Calculated properties

Task: estimate the HSE06-D3//r²SCAN+rVV10 result for clean Cu2O(111) with adsorbed C2H6 (molecularly adsorbed at 0.81 per nm²).
Answer: adsorption energy, negative when adsorption is favourable -0.57 eV

Task: estimate the r2SCAN meta-GGA result for an O atom (bonded to 2 Ga and 1 Zn; 4.00 Å from the defect) at an O vacancy holding two H (charge 0; as two H on metals; the missing O was bonded to 4 Zn; nearest metals Zn at 1.9 Å, Zn at 2.0 Å, Zn at 2.1 Å, Zn at 2.1 Å and Zn at 3.7 Å) in amorphous In-Ga-Zn-O (In:Ga:Zn = 1:1:4) (remark: such values missed their lab check; a learned potential made the glass; includes a lasting rearrangement of the glass).
Answer: ¹⁷O quadrupolar coupling constant C_Q 5.18 MHz and quadrupolar asymmetry parameter ηQ 0.10

Q: What does r²SCAN+rVV10 give for ZrO2 in the tetragonal P42/nmc structure with Gd replacing 6.25% of the cations, charge-balanced by vacancies on 1.56% of the O sites (epitaxially strained to the (111) plane of the polar phase at +2% biaxial strain, in its own lowest-energy orientation, single Zr30Gd2O63 SQS) (remark: the tetragonal cell is distorted, and is tetragonal only on average)?
A: The volume per cation is 34.62 Å^3 and the average in-plane normal stress, (σ1 + σ2)/2, tension positive is 4.1 GPa.

Task: estimate the HISS result for Tc on Ga's site in zinc-blende GaP (F-43m) (net spin 1 μB at charge +1 and 0 μB at charge 0) (remark: such barriers missed their lab check, and real ones can be far lower).
Answer: ΔEb for hole capture, q = 0 (classical, from potential energy curves along the configuration coordinate) 0.17 eV and activation barrier for capture of a hole at charge 0, Marcus model 0.15 eV

Task: estimate the PW6B95-D3(BJ)//ωB97X-D3(BJ) result for the vapor-phase ligand metathesis of Ga(CH3)3 with SiH2Cl2 giving GaH(CH3)2 and SiHCl2CH3 (remark: not checked against measurements).
Answer: enthalpy change from reactants to products at 298 K -26.4 kJ/mol

Task: estimate the r2SCAN meta-GGA result for an O atom (bonded to 2 In and 1 Ga; to 3 In and 1 Ga without the defect; 2.97 Å from the defect) at interstitial H (charge -1; as H on metal; nearest metals In at 1.8 Å, In at 2.0 Å, Ga at 3.3 Å, Ga at 3.4 Å and Ga at 3.5 Å) in amorphous oxide of In and Ga in the atomic ratio 3:1 (remark: not checked against measurements; a learned potential made the glass; usually not the lowest form at this charge; includes a lasting rearrangement of the glass; without the cell's charged background, about 0.2 eV higher per unit of positive charge; with the core hole its sign may differ).
Answer: initial-state chemical shift of the O 1s binding energy from its mean in the defect-free film -0.50 eV and O 1s binding energy shift in the initial-state approximation, relative to the same atom without the defect -0.16 eV

Q: What does ωB97X-D3(BJ) give for gaseous CHCl2I (name: dichloroiodomethane)?
A: The zero-point energy correction is 0.529 eV, the smallest harmonic wavenumber is 192 cm-1 and the ω_max (harmonic) is 3208 cm-1.

Q: What does B3LYP-D4/C-PCM with no outer waters give for [SbF(OH)3]⁻ dissolved in water (seesaw geometry, singlet state)?
A: The O–H bond length of the H with the most positive partial charge is 0.972 Å, the vibrational ZPE is 103.3 kJ/mol and the coordination number of the Sb center is 4.

Q: What does optB88-vdW//r²SCAN+rVV10 give for the reaction [C2H3O2]* + HfCp(NMe2)3 → NMe2* + [C2H3O2]Hf(C5H5)(NMe2)2* (HfCp(NMe2)3 = (cyclopentadienyl)tris(dimethylamido)hafnium) at a full inhibitor layer of acetic acid (bound by AcOH → C2H3O2* + ½ H2; 7.6 per nm²) on bare Ru(0001) (1.57 nm² cell) (remark: not checked against measurements; from a constrained structure, not a true saddle)?
A: The TS energy relative to separated reactants is 5.45 eV and the surface reaction barrier starting from the adsorbed state is 6.23 eV.

Task: estimate the r²SCAN+rVV10 result for the reaction Si-H* + SiHCl3 → Si-SiHCl2* + HCl on H-terminated Si(100)-(2×1), one H per surface dimer atom (1.18 nm² supercell).
Answer: dTS(H–Cl) of the bond formed in the reaction 1.89 Å, Si-Si separation at the saddle point (bond formed in the reaction) 2.71 Å, dTS(Si–H) of the bond cleaved in the reaction 1.74 Å, dTS(Si–Cl) of the bond cleaved in the reaction 2.82 Å and lower limit on the imaginary-mode wavenumber at the TS 532 cm-1

Task: estimate the r2SCAN meta-GGA result for the (33-64) twin boundary of WC-structured TaN (remark: a lower structure may exist).
Answer: shortest N-N distance 2.70 Å, N-Ta distance of closest approach 2.02 Å and shortest Ta-Ta distance 2.83 Å

Q: What does scalar-relativistic r²SCAN give for an isolated K⁰–Ir⁰ atom pair (lowest-energy electronic solution found, vs. two non-interacting atoms) (remark: not checked against measurements)?
A: The E_int at R = 0.3 Å is 8392.5 eV, the E_int at R = 0.35 Å is 5626.3 eV, the E_int at R = 0.4 Å is 3880.7 eV, the E_int at R = 0.45 Å is 2732.2 eV, the E_int at R = 0.5 Å is 1970.6 eV and the E_int at R = 0.6 Å is 1095.8 eV.

Task: estimate the DFT (PBEsol) result for hexagonal SrHgPb intermetallic (#186) (r2SCAN-optimized geometry).
Answer: (ρ₀λ)_a, constant mean free path 50.9 ×10⁻¹⁶ Ω m², ρ₀λ product along c (constant mean free path approximation) 57.8 ×10⁻¹⁶ Ω m² and ratio λ/⟨σ⟩ of mean free path to direction-averaged conductivity (constant λ) 53.0 ×10⁻¹⁶ Ω m²

Task: estimate the optB88-vdW//rev-vdW-DF2 result for the Mo(110) surface reaction step MoO2Br2(s) + Si(CH3)3(s) → MoO2Br(s) + SiBr(CH3)3(s), with (s) denoting an adsorbed surface species (remark: the same calculation in rev-vdW-DF2 missed its lab check; the saddle is only one stage's, and another may be higher; DFT didn't follow the whole path).
Answer: ETS − EIS, with the reactants adsorbed separately as the initial state 2.08 eV

Q: What does harmonic transition-state theory on rev-vdW-DF2 give for the reaction SiH2I* → SiHI* + H* on Si-terminated CoSi2(111) (remark: this method missed its lab check on barriers)?
A: The log10 of the rate constant of the forward reaction in s⁻¹ at 200 °C is 10.7, the log10 of the rate constant of the forward reaction in s⁻¹ at 300 °C is 11.0, the log10 of the rate constant of the forward reaction in s⁻¹ at 400 °C is 11.3 and the log10(k_rev/s⁻¹) at 300 °C, per site at unit coverages is 8.3.

Task: estimate the harmonic transition-state theory on r²SCAN+rVV10//rev-vdW-DF2 result for the CCN* → CN* + C* step on the tetragonal MoSi2(112) surface with Si termination (remark: the same calculation in rev-vdW-DF2 missed its lab check on barriers; the surface itself rearranges).
Answer: log10(k_rev/s⁻¹) at 300 °C, per site at unit coverages 4.4

Q: What does PBEsol (partly with r²SCAN force constants) + T-matrix give for Ge on Al's site in α-Al2O3 (R-3c) (charge -3, Ge relaxed off the site) (remark: not checked against measurements; the defect's scattering is probably a little low; a weak resonance can come from the cell's size)?
A: The resonance frequency for phonon scattering is 2.7 THz.

Q: What does r2SCAN meta-GGA give for a Ga atom (bonded to 6 O; 3.82 Å from the defect) at an O vacancy holding one H (charge +1; as H on metal; the missing O was bonded to 2 In and 1 Ga; nearest metals Ga at 1.9 Å, In at 2.2 Å, In at 2.4 Å, Ga at 3.0 Å and Ga at 3.4 Å) in amorphous oxide of In and Ga in the atomic ratio 1:2 (remark: not checked against measurements; a learned potential made the glass; without the cell's charged background, about 0.2 eV higher per unit of positive charge; with the core hole its sign may differ)?
A: The initial-state chemical shift of the Ga 1s binding energy from its mean in the defect-free film is -0.06 eV and the Ga 1s binding energy shift in the initial-state approximation, relative to the same atom without the defect is 0.35 eV.

Task: estimate the DD-PBE0 on HSE06 geometries result for N on the O site paired with a missing O atom (NO–VO) in baddeleyite-type HfO2 (charge 0, spin 1/2, on the O site with 4 Hf at a mean 2.20 Å and the O site with 3 Hf at a mean 2.08 Å, about C1 symmetry, nucleus: Hf with 6 O at 2.06 to 2.25 Å and 1 N at 2.19 Å, 6.16 Å from the atom with the most spin).
Answer: ∫(ρ↑ − ρ↓) dV over the atom's Voronoi cell 0.008 electrons

Q: What does r²SCAN+rVV10 give for the reaction Si-N + H2O → Si-OH + H-N of one molecule with one Si-N bond in Si2N2O in the amorphous state (one site selected as typical, initial bond length 1.75 Å, attacked Si linked to 1 O and 3 N, leaving-group N to 3 Si at 87° and 134° to the bond being broken) (remark: not checked against measurements; a learned potential made the glass; other bonds change too)?
A: The reactant complex energy with respect to the isolated molecule and the empty glass is 0.12 eV.

Task: estimate the HSE06 hybrid DFT result for Mo at an interstitial site (Mo_i) in α-quartz GeO2.
Answer: nearest-neighbour Mo–O distance, charge state -1 1.87 Å and nearest-neighbour Mo–O distance, charge state -2 1.96 Å

Task: estimate the binary-encounter-Bethe (BEB) theory on Hartree-Fock orbitals with an ωB97M-V threshold result for gaseous Bi(OtBu)3 (name: tris(tert-butoxo)bismuth) (remark: not checked against measurements).
Answer: total electron ionization cross section at 10 eV 0.168 Å², total electron ionization cross section at 12 eV 0.684 Å², total electron ionization cross section at 15 eV 3.34 Å², total electron ionization cross section at 20 eV 11.7 Å², total electron ionization cross section at 30 eV 24.7 Å² and total electron ionization cross section at 50 eV 36.3 Å²

Q: What does HSE06 on r²SCAN+rVV10 geometries give for Zr-substituted brookite TiO2 (6 Zr replacing Ti per 8 formula units) (one quasi-random cell, stress-free, space group Pc) (remark: not checked against measurements; the brookite cell is probably only metastable; the brookite cell's phonons weren't tested)?
A: The calculated Eg is 4.7 eV.

Q: What does r²SCAN on HSE06 geometries give for F on the O site paired with a missing O atom (FO–VO) in alpha-quartz SiO2 (#154) (charge 0, spin 1/2, about C1 symmetry, nucleus: O with 2 Si at 1.62 to 1.65 Å, 1.65 Å from the atom with the most spin, the higher in isotropic coupling's size of 2 such)?
A: The ¹⁷O NQCC is -5.13 MHz and the ∫(ρ↑ − ρ↓) dV over the atom's Voronoi cell is 0.055 electrons.

Q: What does r2SCAN meta-GGA give for the Σ17 (530)[001] symmetric tilt grain boundary in C11b WSi2 (remark: not checked against measurements)?
A: The GB energy is 1.792 J/m^2 and the excess volume divided by interface area, δV is 0.20 Å.

Q: What does r²SCAN+rVV10 give for a surface O atom (bonded to Ga, Zn and In, and to Zn of the adsorbate; 2.1 Å below the adsorbate-free surface's top heavy atom) beside the adsorbed product of the step O-ZnEt* + H2O → O-Zn(OH)* + C2H6 (earlier: ZnEt2 binds at O-H and loses Et as C2H6) on amorphous InGaZnO4 with 6.9 OH per nm² (coverage 0.86 per nm²) (remark: one small patch, and a learned potential made the glass; the surface is metastable, as it has a lower form; the product may have lower forms)?
A: The d(O–Ga) is 1.91 Å, the d(O–Zn) is 1.98 Å, the d(O–In) is 2.24 Å and the surface–adsorbate O–Zn bond length is 2.13 Å.

Task: estimate the PBE0-D3(BJ)//ωB97X-D3(BJ) result for the gas-phase dissociative ionization e⁻ + HfCp(NH2) → HfCp⁺ + NH2 + 2 e⁻ (remark: not checked against measurements; a ground state's spin is unsure).
Answer: thermochemical threshold at 0 K 10.32 eV

Q: What does PBEsol on r²SCAN geometries give for an extra Na atom in hydrogenated amorphous silicon nitride (SiN:H) with 20% H (Fermi level at mid-gap) (remark: not checked against measurements; the glass is a bond-switching model; the guest binds to a flaw of the glass in some cells)?
A: The preferred charge state is 1 e.

Task: estimate the PBE0-D3(BJ) result for gaseous BMe2(OCH2CF3).
Answer: shortest B-C distance, centre to ligand 1.564 Å, longest B–C distance from central atom to ligand 1.574 Å, central-atom-to-ligand B-O distance 1.371 Å, intrinsic atomic orbital (IAO) charge of the central B atom 0.49 e and q_Bader(B), central atom 2.12 e

Task: estimate the r²SCAN + SOC result for tetragonal lanthanum palladium silicide (LaPd2Si2) (#139) (r2SCAN-optimized geometry).
Answer: (ρ₀λ)_a, constant mean free path 15.5 ×10⁻¹⁶ Ω m², ρ₀λ product along c (constant mean free path approximation) 8.69 ×10⁻¹⁶ Ω m² and ratio λ/⟨σ⟩ of mean free path to direction-averaged conductivity (constant λ) 12.3 ×10⁻¹⁶ Ω m²

Q: What does rev-vdW-DF2 give for CO-covered Sc/Si-terminated ScSi(010) (c < a < b setting) (surface cell area 1.16 nm²) (remark: not checked against measurements)?
A: The average adsorption energy per adsorbate at a coverage of 0.9 nm⁻² (negative if bound) is -1.67 eV, the average adsorption energy per adsorbate at a coverage of 3.4 nm⁻² (negative if bound) is -1.69 eV, the average adsorption energy per adsorbate at a coverage of 4.3 nm⁻² (negative if bound) is -1.53 eV, the average adsorption energy per adsorbate at a coverage of 5.2 nm⁻² (negative if bound) is -1.43 eV, the average adsorption energy per adsorbate at a coverage of 6.9 nm⁻² (negative if bound) is -1.30 eV and the average adsorption energy per adsorbate at a coverage of 8.6 nm⁻² (negative if bound) is -1.18 eV.

Task: estimate the transition-state theory on optB88-vdW//r²SCAN+rVV10 result for B2H6 adsorbed on buckled-dimer p(2×2) phase of the clean Si0.5Ge0.5 (100) face (1.22 nm² supercell, gas pressure 10 Pa) (remark: not checked against measurements; one random arrangement of the alloy).
Answer: common logarithm of the fraction of sites occupied by the intact molecule at equilibrium at 250 °C, disregarding reactions -7.5